Calculated properties

crystal, space group, case, functional, result
PdNiTi2Hf2, Pmn2_1, -, AM05, density of states within about 0.4 eV of the Fermi energy 1.086 states/eV per atom
Mg3RhPd2Ga3, P-62m, "Sn substituting for Mg, 1 in 9", AM05, density of states within about 0.4 eV of the Fermi energy 0.389 states/eV per atom
CuZn15, P-6m2, "neutral O interstitial, 48-atom cell", HISS, density of states within about 0.4 eV of the Fermi energy 0.140 states/eV per atom
TaV3Mo4, Pmmm, -, r²SCAN+SOC, density of states within about 0.4 eV of the Fermi energy 0.811 states/eV per atom
Al2CrHf3C2, P3m1, "neutral Al vacancy defect (v_Al) (12-fold site), 32-atom cell", GGA-PBEsol, density of states within about 0.4 eV of the Fermi energy 0.548 states/eV per atom; spin polarization near the Fermi level 0.56 %; net magnetic moment of the simulation cell (spin only) 0.676 μB; largest local magnetic moment (spin contribution) 0.111 μB
ZnAu2Pd2, Fmmm, -, r²SCAN, "density of states within about 0.4 eV of the Fermi energy 0.261 states/eV per atom; arithmetic mean of the Voigt and Reuss shear moduli 40.35 GPa; VRH Young's modulus 111.7 GPa; isotropic Poisson ratio (VRH) 0.384; speed of sound (longitudinal, polycrystalline) 3.857 km/s; isotropic aggregate VS 1.676 km/s"
BiTi2Sb, P2_1, -, GGA-PBEsol, density of states within about 0.4 eV of the Fermi energy 0.650 states/eV per atom; formation energy referenced to the P213 phases of TiBi and TiSb 8.018 meV/atom
TaReS4, P-1, -, r²SCAN+D3(BJ), density of states within about 0.4 eV of the Fermi energy 0.285 states/eV per atom
A15 Nb3Te, -, "substitutional B on the Te site (B_Te), 1 in 8", HSE, density of states within about 0.4 eV of the Fermi energy 0.362 states/eV per atom
Y3ZnAl2, P4/mmm, "Si substituting for Al, 1 in 8", WC, density of states within about 0.4 eV of the Fermi energy 0.572 states/eV per atom
RuRh2Al3, P4/mmm, -, HSEsol, density of states within about 0.4 eV of the Fermi energy 0.197 states/eV per atom
NbHf2VO8, Cmm2, -, GGA-PBEsol, density of states within about 0.4 eV of the Fermi energy 0.322 states/eV per atom; spin polarization near the Fermi level 96.59 %; largest local magnetic moment (spin contribution) 1.675 μB